When zirconium copper germanide (ZrCuGe₂) (space group No. 129) is calculated with DFT (r2SCAN), the V/N is 16 A^3/atom.
We ran DFT (r2SCAN) on CsCl-type PdIn and found that its V/N is 17 A^3/atom.
We ran r²SCAN+U on erbium tungsten molybdenum oxide (Er₈WMo₇O₂₄) (space group No. 14) and found that its V/N is 12 A^3/atom.
We ran DFT (r2SCAN) on KNa₃Ba₄B₂₄Se₄ (space group No. 5) and found that its V/N is 15 A^3/atom.
We ran DFT (r2SCAN) on magnesium platinum boride (Mg₃Pt₅B) (space group No. 189) and found that its V/N is 15 A^3/atom.
When the Lu-Nb-Sn compound Lu₇NbSn₁₆ (space group No. 2) is calculated with DFT (r2SCAN), the V/N is 24 A^3/atom.
When cesium indium oxide (Cs₃InO₃) (space group No. 14) is calculated with hybrid DFT (HSE06), the V/N is 26 A^3/atom.
We ran DFT (r2SCAN) on zirconium lead nitride (Zr₂PbN) (space group No. 194) and found that its V/N is 18 A^3/atom.
We ran DFT (r2SCAN) on SrCa(O₂)(OH)₂ (space group No. 10) and found that its V/N is 13 A^3/atom.
We ran r²SCAN+rVV10 on LiPbZnTaO₆ (space group No. 146) and found that its V/N is 11 A^3/atom.
We ran r²SCAN+rVV10 on lithium magnesium antimonide (LiMgSb) (space group No. 131) and found that its V/N is 24 A^3/atom.
When iridium copper boride (Ir₄CuB₃) (space group No. 140) is calculated with DFT (PBEsol), the V/N is 11 A^3/atom.